## interstitial O in amorphous InGaZnO4
HSE06 (relaxed in HSE06) results
remark: a learned potential made the glass; not checked against measurements; it may sooner change its charge at most sites; a lower hop is often missed
standard deviation over sites of the lowest single-hop barrier (charge 0, the O-O bond passes to another pair of O): 0.19 eV